Calculated properties

Within r²SCAN+rVV10, MoSi2-type Ti₂Zn is found to have a net magnetic moment μ of 0.00 Bohr magnetons per atom.
MgZrRu₂H₆ (Fm-3m) was studied in DFT-r2SCAN, where its modulus of rigidity equals 19.6 GPa and its tensile modulus equals 56.4 GPa.